C solute occupying an interstitial site at a Σ75 (3 -4 0)/(2 -11 10) asymmetric boundary in bcc Mo, θ = 52.2° (site ranked 87 of 140 from the most stable by a learned potential, 0.67 solute atoms per nm²) was studied in r²SCAN + Landauer transport (remark: this method missed its lab check on pure metals' clean boundaries), where its impurity-induced excess boundary resistance (resistance × area) equals 0.039 fΩ m², its specific resistance (resistance × area) equals 0.983 fΩ m², its mean electron reflectance with the (3 -4 0) grain as the incident side equals 54.0 %, its mean electron reflectance with the (2 -11 10) grain as the incident side equals 53.3 % and its Landauer G/A equals 0.5458 ×10¹⁵ S/m².